First-principles data

C3H6ClNO (P21/c)
functional: r²SCAN+rVV10
stiffness coefficient c$_{11}$: 18.4 GPa
stiffness coefficient c$_{12}$: 12.6 GPa
stiffness coefficient c$_{13}$: 8.9 GPa
stiffness coefficient c$_{22}$: 22.9 GPa
stiffness coefficient c$_{23}$: 12.4 GPa
stiffness coefficient c$_{33}$: 36.5 GPa

Ca$_3$Se$_2$S (P$\bar{3}$m1)
functional: r²SCAN+rVV10
mean Bader charge on calcium atoms: 1.50 e
mean Bader charge on selenium atoms: -1.49 e
mean Bader charge on sulfur atoms: -1.53 e

Al$_4$Zn$_3$Sr$_2$Si (P$\bar{4}$m2)
functional: r²SCAN
volumetric mass density: 4.12 g/cm³

VKCl$_4$ (I$\bar{4}$)
functional: r²SCAN+U+rVV10
first-neighbor distance r(V–Cl): 2.23 Å
first-neighbor distance r(K–Cl): 3.37 Å

Mg3Cu4Al7 (C2/m)
functional: r²SCAN
B$_0$: 89 GPa

InPdLa$_4$ (C2/c)
functional: r²SCAN
mean Bader charge on lanthanum atoms: 0.77 e
mean Bader charge on palladium atoms: -1.41 e
mean Bader charge on indium atoms: -1.68 e

Sc2IrPtIn4 (Amm2)
functional: r²SCAN
In 5s PDOS per atom integrated over occupied states: 1.1
occupied In 5s band centre relative to E$_F$: -6.14 eV
In 5p PDOS per atom integrated over occupied states: 2.3
occupied In 5p band centre relative to E$_F$: -3.36 eV

orthorhombic iron(II) disulfide
functional: r²SCAN
stiffness coefficient c$_{11}$: 321 GPa
stiffness coefficient c$_{12}$: 33.6 GPa
stiffness coefficient c$_{13}$: 102 GPa
stiffness coefficient c$_{22}$: 416 GPa
stiffness coefficient c$_{23}$: 38.4 GPa
stiffness coefficient c$_{33}$: 313 GPa

LaYCo3 (Cmcm)
functional: r²SCAN
average volume of lanthanum atoms by Bader partitioning: 21.8 Å³
average volume of yttrium atoms by Bader partitioning: 17.7 Å³
average volume of cobalt atoms by Bader partitioning: 20.3 Å³

AuAg$_3$Ca$_4$ (Pmm2)
functional: r²SCAN
B$_0$: 42 GPa

Ga$_3$Ni$_2$Mn (P4/mmm)
functional: r²SCAN
μ_0M_s: 0.49 T
spin polarization P at the Fermi energy: 3 %

IrScF$_6$ (R$\bar{3}$)
functional: r²SCAN shifted to the HSE06 gap
lowest photon energy with direct absorption coefficient α$_{dir}$ ≥ 1 μm⁻¹: 4.35 eV
calculated absorption onset energy minus bandgap: 0.11 eV
lowest photon energy with direct absorption coefficient α$_{dir}$ ≥ 10 μm⁻¹: 5.72 eV
α at 589 nm (direct transitions only): 0.00 per μm
maximum theoretical PV efficiency for a 0.5-micrometer-thick absorber (direct absorption only): 0.0 %

Al$_2$GaPtBa$_2$ (P4mm)
functional: r²SCAN
bandwidth of hyperbolic dispersion: 0.00 eV
mean imaginary part of the interband dielectric function from 800 to 2500 nm: 26

IrRuMgSb (F$\bar{4}$3m)
functional: r²SCAN
real part of the dielectric function at 633 nm: 6.6
ε$_2$ at 633 nm: 18

Pt$_4$Rh$_4$Ti (Cm)
functional: r²SCAN
B$_0$: 265 GPa

PaSr$_2$O$_4$ (Pbam)
functional: r²SCAN shifted to the HSE06 gap
long-wavelength index of refraction: 2.18
high-frequency dielectric constant: 4.73
long-wavelength refractive-index anisotropy: 0.365
double refraction for 589 nm light: 1.485
lowest photon energy with direct absorption coefficient α$_{dir}$ ≥ 1 μm⁻¹: 1.16 eV
calculated absorption onset energy minus bandgap: 0.00 eV

C$_{10}$H$_{16}$ClNO$_4$ (P2$_1$/m)
functional: r²SCAN+rVV10
volumetric mass density: 1.48 g/cm³

Co$_5$Cr$_3$ (Cmmm)
functional: r²SCAN
average volume of chromium atoms by Bader partitioning: 10.7 Å³
average volume of cobalt atoms by Bader partitioning: 12.2 Å³

MgY$_3$N (Pm$\bar{3}$m)
functional: r²SCAN
Y 4d contribution to N(E$_F$) in states per eV per Y atom: 1.02
N 2p contribution to N(E$_F$) in states per eV per N atom: 0.021

Rb2LaHgF8 (P-1)
functional: r²SCAN
calculated electronic band gap: 0.93 eV

Ga$_6$AgSr (P4/mmm)
functional: r²SCAN
ε$_2$^inter(0.5 eV): 71
ε$_2$^inter(0.75 eV): 40
ε$_2$^inter(1 eV): 32
ε$_2$^inter(1.25 eV): 30
ε$_2$^inter(1.5 eV): 23
ε$_2$^inter(2 eV): 21

In$_3$Pt$_4$Y$_2$Ge (P$\bar{4}$m2)
functional: r²SCAN
plasma energy: 3.81 eV
RMS Fermi velocity: 6.21 ×10⁵ m/s
λ × ρ$_0$: 21.8 ×10⁻¹⁶ Ω m²
minimum unscreened plasma frequency: 2.30 eV
maximum plasma frequency: 4.37 eV
ρλ product along the best axis: 16.4 ×10⁻¹⁶ Ω m²

AlFeMg$_2$KSi$_3$O$_{12}$ (P1)
functional: r²SCAN+U
first-neighbor distance r(Si–O): 1.61 Å
first-neighbor distance r(Al–O): 1.72 Å
first-neighbor distance r(Fe–O): 1.78 Å
first-neighbor distance r(Mg–O): 2.03 Å
first-neighbor distance r(K–O): 2.71 Å

C$_6$H$_{16}$Cl$_2$CuN$_8$O$_2$S$_2$ (P2$_1$/c)
functional: HSE
magnitude of the largest Cu magnetic moment within atomic spheres: 0.65 μB

AlAu$_2$Cu$_4$ (Cmmm)
functional: r²SCAN
Cu 3d contribution to N(E$_F$) in states per eV per Cu atom: 0.12
Au 5d contribution to N(E$_F$) in states per eV per Au atom: 0.12
Al 3p contribution to N(E$_F$) in states per eV per Al atom: 0.63

La8Ag2In (C2/m)
functional: r²SCAN
average volume of lanthanum atoms by Bader partitioning: 31.4 Å³
average volume of silver atoms by Bader partitioning: 33.0 Å³
average volume of indium atoms by Bader partitioning: 43.1 Å³

MoMn2GaN (P4/mmm)
functional: r²SCAN
reflectance at a wavelength of 450 nm: 50 %
reflectance at a wavelength of 550 nm: 52 %
reflectance at a wavelength of 633 nm: 54 %
reflectance at a wavelength of 650 nm: 54 %

ordered Hf$_{0.5}$Zr$_{0.5}$Ni$_2$ (F$\bar{4}$3m)
functional: r²SCAN
calculated electronic band gap: 0.00 eV

Ga$_4$MgO$_7$ (C2/c)
functional: r²SCAN
V$_{zz}$(Mg): -0.61 ×10²¹ V/m²
electric field gradient asymmetry η at the magnesium nucleus: 0.68
Mg NQCC (absolute value): 2.93 MHz
highest-frequency Mg NQR line: 0.817 MHz

LuOsH5 (Cmcm)
functional: r²SCAN
calculated direct band gap with SOC: 1.81 eV

Pu$_3$CsO$_9$ (P$\bar{1}$)
functional: r²SCAN+U
calculated electronic band gap: 0.99 eV

Sn$_4$GaSe$_6$ (Cc)
functional: r²SCAN+rVV10
volume per atom: 29.5 A^3/atom